When Sc2RuCu2 in I4/mmm is calculated with r2SCAN, the energy of formation is -0.4 eV/atom. When trigonal AcPdRuO6 in P-31c is calculated with r2SCAN, the energy of formation is -1.7 eV/atom. We ran r²SCAN+rVV10 on rhombohedral La2AsSe in R-3m and found that its energy of formation is -2.1 eV/atom. We ran r2SCAN on tetragonal Ta5W4 in I4/mmm and found that its energy of formation is -0.1 eV/atom. When monoclinic Ag3Co2Cl8 in C2/m is calculated with r²SCAN+U, the energy of formation is -0.8 eV/atom. We ran r2SCAN on rhombohedral SmCo12B6 in R-3m and found that its energy of formation is -0.2 eV/atom. When cubic PuP2H8Cl6 in Fm-3m is calculated with r²SCAN+rVV10, the energy of formation is -0.9 eV/atom. When triclinic CuFe2I6Br2 in P-1 is calculated with r²SCAN+U+rVV10, the energy of formation is -0.2 eV/atom. We ran r2SCAN on cubic NdCu2In in Fm-3m and found that its energy of formation is -0.3 eV/atom. When C6H14F2MoN2O4 in C2/c is calculated with r²SCAN+rVV10, the energy of formation is -0.7 eV/atom. When tetragonal Bi2InO4Br in P4/mmm is calculated with r2SCAN, the energy of formation is -1.5 eV/atom. We ran r²SCAN+U on monoclinic CsLiCeCl5 in C2/c and found that its energy of formation is -2.4 eV/atom.